Compound, Symmetry, System, Functional, Remark, Result
Zr₃N₂(11-20) surface, #160, 4.8 Å slab, DFT-LDA, doubtful: it includes the strain energy of another functional's geometry, surface energy per unit area 2.5 J/m^2
Ca₂SnO₄, #55, "cadmium substituting for tin (CdSn), substituted fraction x = 1/4", r²SCAN+D3(BJ)-ATM, -, energy of substitution 5.3 eV
ordered Cd₀.₇₅Hg₀.₂₅S, #38, -, CAM-B3LYP, -, computed electronic band gap 4.3 eV
Mn₃Sn(10-10) surface, #194, 4.6 Å slab, DFT (PBEsol), doubtful, surface energy per unit area 1.1 J/m^2